Calculated properties

When the reaction N-H* + HfCl4 → N-HfCl3* + HCl on monoclinic HfO2(001) after amination to coverages of 3.8 nm⁻² bridging NH2 and 3.8 nm⁻² bridging OH (1.06 nm² cell) is calculated with HSE06-D3(BJ)//r2SCAN+rVV10 (remark: not checked against measurements; the slab has a lower form), the reaction energy (from the separated reactants to the adsorbed products) is -1.70 eV, the reaction energy (from the separated reactants to the separated products) is -1.26 eV and the desorption energy of the gaseous product is 0.45 eV.
When the reaction RuCp2 → Ru(C5H5)* + C5H5* (opening one of the surface's Si-Si bonds; RuCp2 = bis(cyclopentadienyl)ruthenium) on H/Si(110) (1 H on each first-layer Si) (1.25 nm² cell) is calculated with optB88-vdW//r2SCAN+rVV10 (remark: not checked against measurements; the product isn't quite the equation's), the reaction energy (from the separated reactants to the adsorbed products) is 0.76 eV.
When the reaction Mo(cht)(CO)3 → Mo(cht)(CO)2* + CO* (Mo(cht)(CO)3 = tricarbonyl(cycloheptatriene)molybdenum) at a full inhibitor layer of ethanol (bound by EtOH → C2H5O* + ½ H2; 6.7 per nm²) on W (110), bare (1.48 nm² cell) is calculated with rev-vdW-DF2//r2SCAN+rVV10 (remark: not checked against measurements; a spectator ligand has slipped on or left its metal; other bonds change too; the inhibitors move aside, over an unknown barrier), the reaction energy (from the separated reactants to the adsorbed products) is 1.03 eV.
We ran RPBE//r2SCAN+rVV10 on the reaction Mn(iPr-amd)2 → Mn(iPr-amd)* + iPr-amd* (Mn(iPr-amd)2 = bis(N,N'-diisopropylacetamidinato)manganese) on bare TiN(100) (1.78 nm² cell) (remark: not checked against measurements) and found that its reaction energy (from the separated reactants to the adsorbed products) is 0.65 eV.
When the reaction MoCl5 → MoCl4* + Cl* at a full inhibitor layer of octylphosphonic acid (bound by OctPO3H2 → OctPO3H2*; 4.5 per nm²), less one molecule per cell, on amorphous Al2O3 with 7.2×10¹⁴ OH/cm² (1.11 nm² cell) is calculated with optB88-vdW//r2SCAN+rVV10 (remark: not checked against measurements; a product has no bond to the surface, and might desorb; a surface atom is drawn up, over an unknown barrier; one patch of a glass that a learned potential made; the reference layer relaxed to a lower form; the slab has a lower form), the reaction energy (from the separated reactants to the adsorbed products) is -1.27 eV.
When the reaction O-H* + Mo(MeCp)(CO)2(NO) → O-Mo(CO)2(NO)* + MeCpH (Mo(MeCp)(CO)2(NO) = dicarbonyl(methylcyclopentadienyl)(nitrosyl)molybdenum) at a full inhibitor layer of acetic acid (bound by AcOH + OH* → C2H3O2* + H2O; 3.4 per nm²), less one molecule per cell, on amorphous SiO2 with 4.1×10¹⁴ OH/cm² (1.45 nm² cell) is calculated with optB88-vdW//r2SCAN+rVV10 (remark: not checked against measurements; one patch of a glass that a learned potential made; the slab has a lower form), the reaction energy (from the separated reactants to the adsorbed products) is -0.61 eV and the reaction energy (from the separated reactants to the separated products) is 0.07 eV.
When the reaction O-H* + Mo(cht)(CO)3 → O-Mo(CO)3(cht·H)* (Mo(cht)(CO)3 = tricarbonyl(cycloheptatriene)molybdenum) on hydroxylated m-ZrO2(-111) slab carrying 4.5 bridging OH per nm² (1.33 nm² cell) is calculated with r2SCAN+rVV10 (remark: not checked against measurements), the reaction energy (from the separated reactants to the adsorbed products) is -0.72 eV.
We ran rev-vdW-DF2//r2SCAN+rVV10 on the reaction C4H7O2* + H2O → nPrCOOH + OH* at a full inhibitor layer of butanoic acid (bound by nPrCOOH → C4H7O2* + ½ H2; 6.3 per nm²) on Ru (0001), bare (1.57 nm² cell) (remark: r2SCAN+rVV10 missed its lab check on layers' densities and losses) and found that its reaction energy (from the separated reactants to the adsorbed products) is 0.29 eV, its reaction energy (from the separated reactants to the separated products) is 1.31 eV and its desorption energy of the gaseous product is 1.02 eV.